Computed values

When tetragonal SnRuSc2 (space group P4/mmm) is calculated with r2SCAN, the states at the Fermi level per eV per atom of its element (Sc 3d) is 0.21, the states at the Fermi level per eV per atom of its element (Ru 4d) is 0.24, the states at the Fermi level per eV per atom of its element (Sn 5s) is 0.081 and the states at the Fermi level per eV per atom of its element (Sn 5p) is 0.29.
When tetragonal Ga2HfGe (space group I4/mmm) is calculated with r2SCAN, the states at the Fermi level per eV per atom of its element (Hf 5d) is 0.70, the states at the Fermi level per eV per atom of its element (Ga 4s) is 0.19, the states at the Fermi level per eV per atom of its element (Ga 4p) is 0.20, the states at the Fermi level per eV per atom of its element (Ge 4s) is 0.056 and the states at the Fermi level per eV per atom of its element (Ge 4p) is 0.61.
When cubic AgCo6Sc12 (space group Im-3) is calculated with r2SCAN, the states at the Fermi level per eV per atom of its element (Sc 3d) is 0.68, the states at the Fermi level per eV per atom of its element (Co 3d) is 0.48 and the states at the Fermi level per eV per atom of its element (Ag 4d) is 0.021.
We ran r2SCAN on cubic SnCoFeTa (space group F-43m) and found that its states at the Fermi level per eV per atom of its element (Ta 5d) is 0.30, its states at the Fermi level per eV per atom of its element (Fe 3d) is 0.28, its states at the Fermi level per eV per atom of its element (Co 3d) is 0.23, its states at the Fermi level per eV per atom of its element (Sn 5s) is 0.004 and its states at the Fermi level per eV per atom of its element (Sn 5p) is 0.078.
We ran r2SCAN on monoclinic Ni3Fe (space group C2/m) and found that its states at the Fermi level per eV per atom of its element (Fe 3d) is 0.66 and its states at the Fermi level per eV per atom of its element (Ni 3d) is 0.91.
We ran r²SCAN+U on Ni3TeO8 (space group P2) and found that its states at the Fermi level per eV per atom of its element (Ni 3d) is 0.035, its states at the Fermi level per eV per atom of its element (Te 5s) is 0.00, its states at the Fermi level per eV per atom of its element (Te 5p) is 0.002 and its states at the Fermi level per eV per atom of its element (O 2p) is 0.030.
We ran r2SCAN on orthorhombic Co5Mn6Ge (space group Cmmm) and found that its states at the Fermi level per eV per atom of its element (Mn 3d) is 0.53, its states at the Fermi level per eV per atom of its element (Co 3d) is 0.50, its states at the Fermi level per eV per atom of its element (Ge 4s) is 0.027 and its states at the Fermi level per eV per atom of its element (Ge 4p) is 0.15.
We ran r2SCAN on rhombohedral ZnPd4Mg2La (space group R-3m) and found that its states at the Fermi level per eV per atom of its element (La 5d) is 1.18, its states at the Fermi level per eV per atom of its element (La 4f) is 0.12, its states at the Fermi level per eV per atom of its element (Pd 4d) is 0.17 and its states at the Fermi level per eV per atom of its element (Zn 3d) is 0.008.
When tetragonal CuPtSr2N (space group P4/mmm) is calculated with r2SCAN, the states at the Fermi level per eV per atom of its element (Sr 4d) is 0.14, the states at the Fermi level per eV per atom of its element (Pt 5d) is 0.012, the states at the Fermi level per eV per atom of its element (Cu 3d) is 0.20 and the states at the Fermi level per eV per atom of its element (N 2p) is 0.37.
We ran r2SCAN on orthorhombic Rh6Ca3Si5 (space group Pmmn) and found that its states at the Fermi level per eV per atom of its element (Ca 3d) is 0.24, its states at the Fermi level per eV per atom of its element (Rh 4d) is 0.28 and its states at the Fermi level per eV per atom of its element (Si 3p) is 0.31.
When tetragonal Zn4ScSr3 (space group P4/mmm) is calculated with r2SCAN, the states at the Fermi level per eV per atom of its element (Sr 4d) is 0.68, the states at the Fermi level per eV per atom of its element (Sc 3d) is 1.04 and the states at the Fermi level per eV per atom of its element (Zn 3d) is 0.007.
We ran r2SCAN on orthorhombic RuCo (space group Pmma) and found that its states at the Fermi level per eV per atom of its element (Co 3d) is 0.91 and its states at the Fermi level per eV per atom of its element (Ru 4d) is 0.90.
When Zn3Ga3Sn (space group P63/mmc) is calculated with r2SCAN, the states at the Fermi level per eV per atom of its element (Zn 3d) is 0.011, the states at the Fermi level per eV per atom of its element (Ga 4s) is 0.079, the states at the Fermi level per eV per atom of its element (Ga 4p) is 0.34, the states at the Fermi level per eV per atom of its element (Sn 5s) is 0.069 and the states at the Fermi level per eV per atom of its element (Sn 5p) is 0.45.
When rhombohedral ScY3La4Te8 (space group R-3m) is calculated with r²SCAN+rVV10, the states at the Fermi level per eV per atom of its element (La 5d) is 0.96, the states at the Fermi level per eV per atom of its element (La 4f) is 0.24, the states at the Fermi level per eV per atom of its element (Y 4d) is 0.81, the states at the Fermi level per eV per atom of its element (Sc 3d) is 1.42, the states at the Fermi level per eV per atom of its element (Te 5s) is 0.006 and the states at the Fermi level per eV per atom of its element (Te 5p) is 0.076.
When orthorhombic PuCrCsO6 (space group Imma) is calculated with r²SCAN+U, the states at the Fermi level per eV per atom of its element (Cr 3d) is 0.28, the states at the Fermi level per eV per atom of its element (Pu 6d) is 0.003, the states at the Fermi level per eV per atom of its element (Pu 5f) is 0.039 and the states at the Fermi level per eV per atom of its element (O 2p) is 0.054.
We ran r2SCAN on orthorhombic Al9Cu2Ba3 (space group Immm) and found that its states at the Fermi level per eV per atom of its element (Ba 5d) is 0.39, its states at the Fermi level per eV per atom of its element (Cu 3d) is 0.062 and its states at the Fermi level per eV per atom of its element (Al 3p) is 0.19.
When monoclinic Pt4Pd3Mo2 (space group C2/m) is calculated with r2SCAN, the states at the Fermi level per eV per atom of its element (Mo 4d) is 1.12, the states at the Fermi level per eV per atom of its element (Pd 4d) is 0.31 and the states at the Fermi level per eV per atom of its element (Pt 5d) is 0.35.
We ran r2SCAN on orthorhombic AlRhZr (space group Pnma) and found that its states at the Fermi level per eV per atom of its element (Zr 4d) is 0.79, its states at the Fermi level per eV per atom of its element (Rh 4d) is 0.27 and its states at the Fermi level per eV per atom of its element (Al 3p) is 0.30.
When rhombohedral BaK3Cs4Cl8 (space group R-3m) is calculated with r²SCAN+rVV10, the states at the Fermi level per eV per atom of its element (Ba 5d) is 1.61 and the states at the Fermi level per eV per atom of its element (Cl 3p) is 0.015.
When hexagonal Be2Zr (space group P6/mmm) is calculated with r2SCAN, the states at the Fermi level per eV per atom of its element (Zr 4d) is 0.97.
We ran r2SCAN on orthorhombic CoDyC2 (space group Amm2) and found that its states at the Fermi level per eV per atom of its element (Dy 5d) is 0.24, its states at the Fermi level per eV per atom of its element (Co 3d) is 0.78 and its states at the Fermi level per eV per atom of its element (C 2p) is 0.13.
We ran r2SCAN on ScMg2Ag2 (space group Cmmm) and found that its states at the Fermi level per eV per atom of its element (Sc 3d) is 0.90 and its states at the Fermi level per eV per atom of its element (Ag 4d) is 0.044.
We ran r2SCAN on Ca2Mg3Au9 (space group C222) and found that its states at the Fermi level per eV per atom of its element (Ca 3d) is 0.25 and its states at the Fermi level per eV per atom of its element (Au 5d) is 0.045.
When tetragonal GaPd4La2Si3 (space group P-4m2) is calculated with r2SCAN, the states at the Fermi level per eV per atom of its element (La 5d) is 0.82, the states at the Fermi level per eV per atom of its element (La 4f) is 0.078, the states at the Fermi level per eV per atom of its element (Pd 4d) is 0.28, the states at the Fermi level per eV per atom of its element (Ga 4s) is 0.033, the states at the Fermi level per eV per atom of its element (Ga 4p) is 0.53 and the states at the Fermi level per eV per atom of its element (Si 3p) is 0.52.